Simulation summary

Calculations on strontium ruthenium zinc oxide (Sr6Ru2ZnO12) in C2/m, No. 12 ((001) in-plane biaxial strain of +2.4%) with PET-OMAD-S+D3(BJ) (machine-learned potential) yield a total energy per atom referenced to zero strain of 10.04 meV atom⁻¹ and an average in-plane normal stress (+ tensile, − compressive) of 4.786 GPa.
Calculations on gallium aluminum antimonide (GaAlSb2) in P-4m2, No. 115 with PBEsol+D3(BJ) yield a min. optical phonon freq. at Γ (imag. as negative) of 52.93 1/cm.